According to r²SCAN+rVV10, KAgPuBr5 in C2/c has a saturation magnetization of 0.21 T. At the r2SCAN level, La4AgIn in P4/mmm shows a principal EFG component V_zz at the Ag site of -4.50 ×10²¹ V/m², a quadrupole asymmetry parameter for silver of 0.00, a principal EFG component V_zz at the In site of -6.37 ×10²¹ V/m², a quadrupole asymmetry parameter for indium of 0.00, a modulus of the indium nuclear quadrupole coupling e²Qq/h of 119 MHz and a maximum indium nuclear quadrupole resonance (NQR) frequency of 19.8 MHz.